Ti2CN (R-3m), point defect Zr(Ti), dopant: Zr, 12.5% by WC => density of states within about 0.4 eV of the Fermi energy 0.322 states/eV per atom